Simulation summary

r2SCAN meta-GGA predicts that CuInZr2 [P4/mmm, no. 123] has an E_f of -0.26 eV per atom. r2SCAN meta-GGA gives AsCu5Pt6 [Immm, no. 71] an E_f of -0.20 eV per atom. r²SCAN+rVV10 predicts that TlIn2GaSe4 [I222] has an E_f of -0.62 eV per atom. r2SCAN meta-GGA predicts that CuF4Zn [I-4, no. 82] has an E_f of -2.06 eV per atom. r²SCAN+U gives CaNi2(PO4)2 [R-3] an E_f of -2.37 eV per atom. r²SCAN+U gives Cr3O9Sc [Cc, no. 9] an E_f of -2.10 eV per atom. r²SCAN+rVV10 predicts that C6H6CuIN2O [P21/c, no. 14] has an E_f of -0.19 eV per atom. r²SCAN+rVV10 gives C22H30Cl4N8Pd [P-1] an E_f of -0.13 eV per atom. r2SCAN meta-GGA predicts that GePd6Pt2 [P-1, no. 2] has an E_f of -0.15 eV per atom. r2SCAN meta-GGA gives ScY5 [P-62m, no. 189] an E_f of 0.02 eV per atom. r2SCAN meta-GGA predicts that CuPdTi [I4mm, no. 107] has an E_f of -0.44 eV per atom. r²SCAN+rVV10 gives PrRb3Te6Tm2 [C2/m, no. 12] an E_f of -1.63 eV per atom. r2SCAN meta-GGA gives CoLa2Ni [Amm2, no. 38] an E_f of -0.08 eV per atom. r2SCAN meta-GGA predicts that CoSc2Zr [Cmcm, no. 63] has an E_f of -0.12 eV per atom. r²SCAN+rVV10 gives I4Rb2Te [I4/mmm, no. 139] an E_f of -1.03 eV per atom. r²SCAN+rVV10 predicts that GaInS3TeZn [P1, no. 1] has an E_f of -0.73 eV per atom. r2SCAN meta-GGA predicts that Cu3Ni [R-3m, no. 166] has an E_f of 0.07 eV per atom. r²SCAN+rVV10 gives MgBr2·2H2O [C2/m] an E_f of -1.34 eV per atom. r2SCAN meta-GGA predicts that Co2NP2Sr2 [C2/m, no. 12] has an E_f of -0.82 eV per atom. r2SCAN meta-GGA gives Mg2Pd2Y3 [Cmmm, no. 65] an E_f of -0.54 eV per atom. r2SCAN meta-GGA predicts that As4Ca3Ni2Rh2 [P-3m1, no. 164] has an E_f of -0.88 eV per atom. r2SCAN meta-GGA predicts that AuCaGeZn2 [I4mm, no. 107] has an E_f of -0.51 eV per atom. r²SCAN+U predicts that Ge2O7SrV [C2, no. 5] has an E_f of -2.33 eV per atom. r2SCAN meta-GGA predicts that CuLa4Ru [C2/c, no. 15] has an E_f of -0.17 eV per atom. r²SCAN+U predicts that GaNp3O12Rb2 [C2/m, no. 12] has an E_f of -2.59 eV per atom. r2SCAN meta-GGA predicts that Ca2RhGe [Amm2] has an E_f of -0.64 eV per atom. r²SCAN+U+rVV10 gives Cl6CsMnSb [P312, no. 149] an E_f of -1.49 eV per atom. r2SCAN meta-GGA gives AgAl4Ga [P2/c, no. 13] an E_f of 0.09 eV per atom. r²SCAN+rVV10 predicts that TlGeIBr2 [Cm] has an E_f of -0.61 eV per atom. r2SCAN meta-GGA gives Al5Fe2Ti [I4/mmm, no. 139] an E_f of -0.32 eV per atom. r²SCAN+rVV10 predicts that EuI6Na3 [C2, no. 5] has an E_f of -1.42 eV per atom. r2SCAN meta-GGA gives GaLaRh [P4/nmm, no. 129] an E_f of -0.84 eV per atom.